Calculated properties

P3Cl14Br in I4/m (-2% axial strain in the [110] direction) was studied in PBEsol, where its energy relative to the unstrained cell equals 0.230 meV/atom and its uniaxial stress, positive in tension equals -0.102 GPa.
Within r2SCAN, Lu2Sc6SbAs7 in Imm2 (+1% axial strain in the [010] direction) is found to have an energy relative to the unstrained cell of 0.967 meV/atom and a uniaxial stress, positive in tension of 1.587 GPa.
Within PET-OMat-S (machine-learned potential), SrSn3Ti4O12 in Amm2 (-1% uniaxial strain along [010]) is found to have an energy relative to the unstrained cell of 0.536 meV/atom and a uniaxial stress, positive in tension of -1.178 GPa.
Within r2SCAN, Ca3ScNSb2 in Immm (+1% axial strain along [010] at fixed cross-section) is found to have an energy relative to the unstrained cell of 0.949 meV/atom and a uniaxial stress, positive in tension of 1.329 GPa.
TiNbN2 (titanium niobium nitride) in P4/mmm ((001) biaxial strain, ε = -1.6%) was studied in LDA (remark: doubtful), where its energy relative to the unstrained cell equals 13.46 meV/atom.
Ca2Si3O8 in C2/m ((001) biaxial strain, ε = -0.5%) was studied in PET-OMat-S (machine-learned potential), where its energy relative to the unstrained cell equals 0.371 meV/atom and its mean in-plane stress, positive in tension equals -1.104 GPa.
Within PBEsol, In2O3 in C2/m (-3% biaxial strain in the (001) plane) is found to have an energy relative to the unstrained cell of 20.91 meV/atom and a mean in-plane stress, positive in tension of -9.218 GPa.
Within SevenNet-l3i5 (machine-learned potential), SiGeO4 in I-4 (under +1.8% shear between [100] and [001]) is found to have an energy relative to the unstrained cell of 0.393 meV/atom and a shear stress of 0.430 GPa.
alpha-zinc phosphide in P4_2/nmc ((001) biaxial strain, ε = -1%) was studied in PET-OMAD-S+D3(BJ) (machine-learned potential), where its energy relative to the unstrained cell equals 1.187 meV/atom and its mean in-plane stress, positive in tension equals -1.119 GPa.
In5GaP3Sb3 in P3m1 (+2.4% axial strain along [0001] at fixed cross-section) was studied in SG4, where its energy relative to the unstrained cell equals 5.126 meV/atom and its uniaxial stress, positive in tension equals 2.380 GPa.
Ge2TeSe in P4/mmm (-1% axial strain in the [110] direction) was studied in r2SCAN+rVV10, where its energy relative to the unstrained cell equals 1.481 meV/atom and its uniaxial stress, positive in tension equals -1.878 GPa.
Within rev-vdW-DF2, manganese ditelluride (MnTe2) in Cmce ((001) in-plane biaxial strain of +1.6%, no out-of-plane cell relaxation) is found to have an energy relative to the unstrained cell of 2.469 meV/atom and a mean in-plane stress, positive in tension of 1.018 GPa.
Zr3Ni4Ge4 (zirconium nickel germanide) in Immm (under +3% shear between [100] and [010]) was studied in PET-OMat-S (machine-learned potential), where its energy relative to the unstrained cell equals 4.227 meV/atom and its shear stress equals 2.959 GPa.
Within SevenNet-0 (machine-learned potential), intermetallic PtAlIn in P4/nmm (+1.5% axial strain in the [100] direction) is found to have an energy relative to the unstrained cell of 1.012 meV/atom and a uniaxial stress, positive in tension of 1.112 GPa.
intermetallic Co2PtNi in P4/mmm ((001) in-plane biaxial strain of -2.4%, no out-of-plane cell relaxation) was studied in PET-OMat-S (machine-learned potential), where its energy relative to the unstrained cell equals 17.70 meV/atom and its mean in-plane stress, positive in tension equals -9.600 GPa.
Within PET-OMAD-S (machine-learned potential), Ga6AlAsSb6 in R3m ((0001) biaxial strain, ε = +1%) is found to have an energy relative to the unstrained cell of 1.905 meV/atom and a mean in-plane stress, positive in tension of 1.065 GPa.
In4AlP4Sb in R3m (+1% axial strain in the [0001] direction) was studied in GFN1-xTB (tight binding), where its energy relative to the unstrained cell equals 0.709 meV/atom and its uniaxial stress, positive in tension equals 0.842 GPa.
Hg2Cd3S4Te in R3m ((10-10) biaxial strain, ε = +1.5%) was studied in PBEsol, where its energy relative to the unstrained cell equals 2.292 meV/atom and its mean in-plane stress, positive in tension equals 1.059 GPa.
Within SevenNet-l3i5 (machine-learned potential), Ba2HgSbBi in Cmc2_1 ((001) biaxial strain, ε = -0.75%) is found to have an energy relative to the unstrained cell of 0.499 meV/atom and a mean in-plane stress, positive in tension of -0.263 GPa.
moganite (SiO2) in C2/c (+1.6% biaxial strain in the (010) plane, other dimensions held) was studied in PBEsol, where its energy relative to the unstrained cell equals 0.872 meV/atom and its mean in-plane stress, positive in tension equals 1.108 GPa.
SrN in C2/m (+4.5% shear strain between [100] and [010]) was studied in CHGNet 0.3.0 (machine-learned potential), where its energy relative to the unstrained cell equals 0.272 meV/atom and its shear stress equals 0.021 GPa.
intermetallic Mg2ScNi9 in R-3m ((0001) biaxial strain, ε = +1%) was studied in PET-OMat-S (machine-learned potential), where its energy relative to the unstrained cell equals 2.203 meV/atom and its mean in-plane stress, positive in tension equals 2.684 GPa.
YCu2Sn2 in P4/nmm (+2% biaxial strain in the (001) plane, other dimensions held) was studied in PBEsol, where its energy relative to the unstrained cell equals 9.318 meV/atom and its mean in-plane stress, positive in tension equals 3.551 GPa.
Within PET-OMat-S (machine-learned potential), intermetallic Mn4CoAl5 in P4/mmm ((001) biaxial strain, ε = +0.5%) is found to have an energy relative to the unstrained cell of 0.455 meV/atom and a mean in-plane stress, positive in tension of 1.111 GPa.